When In4NPAs2 [P3m1] (-1.5% biaxial strain in the (10-10) plane) is calculated with DFT-r2SCAN, the average volume per atom is 24.0 Å3/atom.
When Ca1 Cu2 Ge2 Sc1 [P-3m1] is calculated with vdW-DF3-opt2, the N(E) within ~0.2 eV of EF is 0.415 states/eV per atom.
When Al6P5As [P-4m2] is calculated with DFT-r2SCAN, the electron effective mass m* is 0.32 m_0.
We ran r2SCAN+SOC on K1 La1 Rb1 Te4 Y1 [P2/m] (ε_biax = +0.8% in the (001) plane) and found that its average volume per atom is 39.1 Å3/atom.
We ran PET-OMAD-S (machine-learned potential) on B33 HfNi [Cmcm] and found that its VRH shear modulus G is 47.47 GPa, its aggregate Young's modulus Y (VRH) is 128.5 GPa, its Poisson's ratio (Voigt–Reuss–Hill average) is 0.353, its longitudinal sound velocity vl (polycrystalline) is 4.092 km s⁻¹, its speed of sound (shear waves, polycrystal) is 1.949 km s⁻¹ and its Debye temperature ΘD from the average sound velocity is 260.3 K.
We ran DFT-r2SCAN on Mg1 P1 Sb3 Si2 Zn1 [P1] (-0.8% uniaxial strain parallel to [001]) (remark: without LO-TO splitting) and found that its highest Γ-point phonon frequency is 434 cm^-1.
We ran DFT-r2SCAN on Cr1 P1 [I41md] and found that its computed energy gap is 0.00 eV.
We ran DFT-HSE06 on Ca1 O4 Ru1 [I41/a] and found that its ΔHf is -1.59 eV/atom.
When Pd1 Pt1 W1 [Cmcm] (ε_biax = +1.2% in the (100) plane) is calculated with DFT-PBEsol, the lowest zone-center optical phonon frequency (negative if imaginary) is 82.04 cm^-1.
We ran PET-OMAD-S (machine-learned potential) on BaCaLa2Cu [P4/mmm] and found that its VRH shear modulus G is 17.46 GPa, its aggregate Young's modulus Y (VRH) is 41.87 GPa, its elastic stiffness constant C11 is 64.64 GPa, its elastic stiffness constant C12 is 8.07 GPa, its elastic stiffness constant C13 is 6.12 GPa and its elastic stiffness constant C33 is 42.95 GPa.
When Cu2CdSnS2Se2 [C2] (-0.75% biaxial strain in the (001) plane) is calculated with PET-OMAD-S (machine-learned potential), the average volume per atom is 22.1 Å3/atom.
We ran PET-MAD-S 1.6 (machine-learned potential) on Br1 Cl2 Cs1 Sn1 [Cm] and found that its VRH shear modulus G is 6.96 GPa, its aggregate Young's modulus Y (VRH) is 17.76 GPa, its Poisson's ratio (Voigt–Reuss–Hill average) is 0.276, its longitudinal sound velocity vl (polycrystalline) is 2.480 km s⁻¹, its speed of sound (shear waves, polycrystal) is 1.379 km s⁻¹ and its Debye temperature ΘD from the average sound velocity is 137.8 K.
When Cs2TiSe3 [Cmcm] is calculated with DFT (LDA) (remark: doubtful: it includes the strain energy of another functional's geometry), the ΔHf is -1.29 eV/atom.
We ran DFT-PBEsol on Cu5 Pd3 [Cmmm] (+2.4% uniaxial strain parallel to [001]) (remark: without LO-TO splitting) and found that its highest Γ-point phonon frequency is 250 cm^-1.
When Hf1 N4 W1 Zr2 [Pmm2] is calculated with DFT-r2SCAN, the ΔHf is -1.42 eV/atom.
When O2 Te1 [Fdd2] (at p = 5 GPa) is calculated with HSE06+BSE, the ground-state direct-exciton binding energy is 0.495 eV, the lowest dipole-allowed exciton energy is 4.780 eV and the refractive index at λ = 589 nm from the Bethe–Salpeter equation is 2.358. In the lab, O2 Te1 (P41212) at ambient pressure shows a refractive index of 2.27 (at 633 nm).
We ran DFT (LDA) on rutile SnO2 [P42/mnm] (+3% biaxial strain in the (100) plane, other dimensions held) and found that its lowest zone-center optical phonon frequency (negative if imaginary) is 100.2 cm^-1.
We ran DFT-HSE06 on Co1 La2 Rh1 Si6 [Amm2] and found that its ΔHf is -0.78 eV/atom.
We ran rev-vdW-DF2 on Ge1 W1 Zr1 [P-62m] (remark: doubtful: it includes the strain energy of another functional's geometry) and found that its ΔHf is -0.37 eV/atom.
We ran DFT-PBEsol on B8 Nb1 V1 [C2/m] (at p = 3 GPa) and found that its average volume per atom is 8.3 Å3/atom.
We ran DFT-HSE06 on Au1 K2 Li1 S2 [C2/m] and found that its electron effective mass m* is 0.58 m_0.
When Ta2Si [P63/mmc] is calculated with vdW-DF3-opt2, the N(E) within ~0.2 eV of EF is 0.734 states/eV per atom.
When Au1 Ge2 In1 La1 [I-4m2] is calculated with HSE12, the computed energy gap is 0.00 eV.
We ran DFT-r2SCAN on Be1 Na1 Sb1 [P4/nmm] and found that its lattice thermal conductivity at room temperature, averaged over x, y and z is 4.409 W/m·K, its κph(300 K) perpendicular to the c axis is 5.667 W/m·K, its phonon thermal conductivity along the c-axis at room temperature is 1.893 W/m·K and its directionally averaged lattice thermal conductivity at room temperature without isotope scattering is 4.433 W/m·K.